| crystal | space group | system | theory | result |
|---|---|---|---|---|
| B2 cobalt monoaluminide | Pm-3m | substitutional germanium impurity at the cobalt site (GeCo), 1 in 16 | BEEF-vdW | density of states within about 0.4 eV of the Fermi energy 0.532 states/eV per atom; near-EF spin polarization 5.59 %; total magnetic moment per cell 2.049 μ_B; largest on-site spin moment 0.333 μ_B |
| Sc3PdSn2 | P4/mmm | - | r2SCAN+D3(BJ) | density of states within about 0.4 eV of the Fermi energy 0.742 states/eV per atom |
| Au2Nb | P6/mmm | substitutional tin impurity at the niobium site (SnNb), 1 in 9 | HSE03 | density of states within about 0.4 eV of the Fermi energy 0.398 states/eV per atom |
| AlCaMg | P-62m | - | TM | density of states within about 0.4 eV of the Fermi energy 0.524 states/eV per atom |